Calculated properties

Al1 In1 Sb2 (P3m1) (+2.4% biaxial strain in the (0001) plane) was studied in DFT (PBE), where its energy relative to the unstrained cell equals 10.81 meV/atom and its mean in-plane stress, positive in tension equals 2.082 GPa.

Nb1 O5 Ta1 (Pmc21) (+1.5% uniaxial strain along [010], other dimensions held) was studied in DFT (PBE), where its energy relative to the unstrained cell equals 0.369 meV/atom and its uniaxial stress, positive in tension equals 0.727 GPa.

Hf1 O4 Zr1 (I-4m2) (+3% biaxial strain in the (001) plane, other dimensions held) was studied in PET-MAD-S 1.6 (machine-learned potential), where its energy relative to the unstrained cell equals 32.73 meV/atom and its mean in-plane stress, positive in tension equals 11.50 GPa.

C1 N5 Zr6 (P2/m) (+3.6% uniaxial strain along [100], other dimensions held) was studied in PET-OMat-S (machine-learned potential), where its energy relative to the unstrained cell equals 19.07 meV/atom and its uniaxial stress, positive in tension equals 13.33 GPa.

Within PET-MAD-S 1.6+D3(BJ) (machine-learned potential), HfNF (F-43m) (-3.6% uniaxial strain along [111], other dimensions held) is found to have an energy relative to the unstrained cell of 15.10 meV/atom and a uniaxial stress, positive in tension of -12.76 GPa.

Mo1 Si8 Ti3 (C222) (+1% biaxial strain in the (001) plane) was studied in CHGNet 0.3.0 (machine-learned potential), where its energy relative to the unstrained cell equals 1.633 meV/atom and its mean in-plane stress, positive in tension equals 1.657 GPa.

C1 P2 Sc2 Zn2 (P-6m2) (-1.2% biaxial strain in the (0001) plane) was studied in PET-MAD-S 1.6 (machine-learned potential), where its energy relative to the unstrained cell equals 3.421 meV/atom and its mean in-plane stress, positive in tension equals -2.770 GPa.

Within DFT (PBEsol), Al1 As5 In6 Sb2 (Cm) (-0.5% uniaxial strain along [010]) is found to have an energy relative to the unstrained cell of 0.165 meV/atom and a uniaxial stress, positive in tension of -0.354 GPa.